Calculated properties

According to HSE06 hybrid DFT, YRh3Ga2 (P6/mmm) has a modulus of rigidity (Hill average) of 87.98 GPa, a VRH-averaged elastic modulus E of 223.4 GPa, a C11 of 260.8 GPa, a C12 of 85.10 GPa, a C13 of 111.7 GPa and a C33 of 330.4 GPa.
At the PET-MAD-S 1.6 (machine-learned potential) level, Au2AgZn (P4/mmm) shows a modulus of rigidity (Hill average) of 21.58 GPa, a VRH-averaged elastic modulus E of 60.63 GPa, a C11 of 119.8 GPa, a C12 of 96.97 GPa, a C13 of 99.87 GPa and a C33 of 122.9 GPa.